Simulation summary

LAK on r²SCAN geometries predicts that an In atom (neighbours O at 2.08, 2.10, 2.14, 2.17 and 2.20 Å; nearest metal Ga at 3.04 Å; 5.9 Å from the defect) at an O vacancy holding one H (charge 0; as H on metal; the missing O was bonded to 1 In, 1 Ga and 1 Zn; nearest metals Ga at 1.8 Å, In at 2.0 Å, Zn at 2.5 Å, Zn at 2.8 Å and Ga at 3.6 Å) in am-InGaZnO4 (remark: not checked against measurements; a learned potential made the glass; it may ionize in a larger cell; the isotropic part lacks core polarization; this form is never the stable one in HSE06) has an isotropic part of the ¹¹⁵In hyperfine tensor of 87.0 MHz, a smallest-magnitude principal value of the ¹¹⁵In hyperfine tensor of 86.0 MHz, a ¹¹⁵In A-tensor principal value (middle by absolute value) of 86.0 MHz and a principal ¹¹⁵In hyperfine coupling constant of greatest magnitude of 90.0 MHz.